Simulation summary

With PBEsol, we obtain for the (110) surface of MgIrH2 in P4/mmm (remark: perhaps lowered by a distortion) a surface energy σ of 1.18 J m⁻².